First-principles data

crystal  space group  functional  remark  formation energy referenced to the Pm-3m phases of LaPb₃ and CaPb₃ [meV per atom]
CaLaPb₆  Fm-3m  HSE06  doubtful: it includes the strain energy of another functional's geometry  -0.810